Calculated properties

When solid Al2(OSiMe3)2Cl4 (molecular crystal, space group P21/c, Z = 2 in the primitive cell) is calculated with rev-vdW-DF2, the density is 1.400 g/cm³, the lattice constant along the unique axis is 9.249 Å and the lowest optical phonon wavenumber at Γ is 26 cm-1.

When randomly placed Ni atoms on Si sites in Ni2Si [Pnma] (3.1 per 100 lattice sites, or 9% of the Si sites) is calculated with DFT-PBEsol, the density is 7.77 g/cm³ and the volume change from the perfect crystal with as many sites (uncertain by 0.5 points or more) is -0.2 %.

When antisite disorder in Al3Ir [P63/mmc] (long-range order parameter 0.75, where 1 is ordered and 0 random) is calculated with DFT-PBEsol (remark: the perfect host distorts too; the lattice partly rebuilt itself on relaxing), the density is 7.27 g/cm³ and the volume change from the perfect crystal with as many sites (uncertain by 0.5 points or more) is 2.3 %.

When wurtzite-structure GaN containing 8.33 at.% beryllium and 8.33 at.% germanium relative to total cations (zero external stress, random alloy modelled by one Ga40Be4Ge4N48 SQS) is calculated with r2SCAN+rVV10, the density is 5.969 g/cm³, the effective polar phonon frequency (perpendicular to c) is 558 cm-1 and the effective polar phonon frequency (along c) is 530 cm-1.

We ran r2SCAN+rVV10 on polar orthorhombic (Pca21) ZrO2 with Si on 6.25% of the cation sites and uncompensated vacancies on 3.12% of the O sites (stress-free, one quasi-random Zr30Si2O62 cell) and found that its density is 5.862 g/cm³ and its effective polar phonon frequency is 304 cm-1.

When tetragonal P42/nmc Hf0.5Zr0.5O2 with La and Ta substituting 6.25% and 6.25% of the cations, respectively (film constrained in plane to the (001) net of the polar phase, biaxially strained by 0%, own lowest-energy orientation, alloy modeled by one Hf14Zr14La2Ta2O64 SQS) is calculated with r2SCAN+rVV10 (remark: the tetragonal cell is distorted, and is tetragonal only on average), the density is 8.260 g/cm³ and the effective polar phonon frequency is 183 cm-1.

When Dy-doped wurtzite AlN with Dy on 4.17% of cation sites (zero external stress, random alloy modelled by one Al46Dy2N48 SQS) is calculated with r2SCAN+rVV10, the density is 3.641 g/cm³, the effective polar phonon frequency (perpendicular to c) is 658 cm-1 and the effective polar phonon frequency (along c) is 599 cm-1.

When ZrSi (amorphous) (rapidly cooled from the liquid state) is calculated with DFT-PBEsol (remark: a learned potential made the glass), the density is 5.51 g/cm³ and the volume change from the Cmcm crystal with as many atoms (uncertain by 0.5 points or more) is 4.1 %.

We ran r2SCAN+rVV10 on polar orthorhombic (Pca21) ZrO2 with La on 6.25% of the cation sites and Ta on 6.25% of the cation sites ((001) film at 0% biaxial strain, one quasi-random Zr28La2Ta2O64 cell) and found that its density is 6.347 g/cm³ and its effective polar phonon frequency is 289 cm-1.

When wurtzite AlN with Sc on 16.7% of the cation sites, with the dopants confined to every second basal plane (stress-free, Al40Sc8N48 cell) is calculated with r2SCAN+rVV10, the density is 3.332 g/cm³, the effective polar phonon frequency (perpendicular to c) is 642 cm-1 and the effective polar phonon frequency (along c) is 567 cm-1.

We ran r2SCAN+rVV10 on wurtzite-structure AlN with an overall cation-site In fraction of 8.33% and the dopants filling adjacent cation layers along c in turn (fully relaxed Al44In4N48 supercell) and found that its density is 3.731 g/cm³, its effective polar phonon frequency (perpendicular to c) is 651 cm-1 and its effective polar phonon frequency (along c) is 609 cm-1.

We ran r2SCAN+rVV10 on monoclinic (P21/c) Hf0.5Zr0.5O2 with Al on 12.5% of the cation sites and W on 6.25% of the cation sites (stress-free, one quasi-random Hf13Zr13Al4W2O64 cell) and found that its density is 7.659 g/cm³ and its effective polar phonon frequency is 327 cm-1.

We ran r2SCAN+rVV10 on Ba-doped monoclinic ZrO2 (P21/c) with Ba on 3.12% of cation sites and charge-compensating vacancies on 1.56% of O sites (film constrained in plane to the (001) net of the polar phase, biaxially strained by 0%, own lowest-energy orientation, alloy modeled by one Zr31BaO63 SQS) and found that its density is 5.888 g/cm³ and its effective polar phonon frequency is 341 cm-1.

When Mn-doped wurtzite ZnO with Mn on 8.33% of cation sites (zero external stress, random alloy modelled by one Zn44Mn4O48 SQS) is calculated with r2SCAN+rVV10, the density is 5.656 g/cm³.

We ran r2SCAN+rVV10 on the P21/c monoclinic phase of HfO2 with La dopants on 6.25% of cation sites and Nb co-dopants on 6.25% (film constrained in plane to the (001) net of the polar phase, biaxially strained by +2%, own lowest-energy orientation, alloy modeled by one Hf28La2Nb2O64 SQS) and found that its density is 9.576 g/cm³ and its effective polar phonon frequency is 320 cm-1.

We ran r2SCAN+rVV10 on non-crystalline ZrSiO4 (over 5 realizations of a 108-atom cell) (remark: a learned potential made the glass) and found that its density is 3.84 g/cm³.